Simulation summary

alpha-aluminium oxide, Zr–Mg complex (Zr<sub>Al</sub>–Mg<sub>Al</sub>), charge -1, spin 1/2, about C1 symmetry, nucleus: Al with 6 O at 1.84 to 2.01 Å, 3.52 Å from the atom with the most spin | DD-PBE0 on HSE06 geometries (remark: the isotropic part lacks core polarization) | isotropic component of the aluminum-27 hyperfine interaction: 22.8 MHz | b(²⁷Al) = (A<sub>∥</sub> − A<sub>iso</sub>)/2: 1.33 MHz
wurtzite aluminium nitride (P6<sub>3</sub>mc), C–B complex (C<sub>N</sub>–B<sub>Al</sub>), charge 0, spin 1/2, about C1 symmetry, nucleus: Al with 3 N at 1.87 to 1.91 Å and 1 C at 2.02 Å, 2.02 Å from the atom with the most spin | PBEsol on HSE06 geometries (remark: the isotropic part lacks core polarization) | isotropic component of the aluminum-27 hyperfine interaction: 1.00 MHz | b(²⁷Al) = (A<sub>∥</sub> − A<sub>iso</sub>)/2: 5.69 MHz